crystal & symmetry & theory & V$_{zz}$(Ta) [×10²¹ V/m²] & electric field gradient asymmetry η at the tantalum nucleus & magnitude of the Ta quadrupole coupling constant [MHz] & highest ν$_{NQR}$(Ta) [MHz] \\
\hline
Sr$_{2}$MnTaO$_{6}$ & C2/m, monoclinic & r2SCAN+U & -2.75 & 0.20 & 211 & 44.9 \\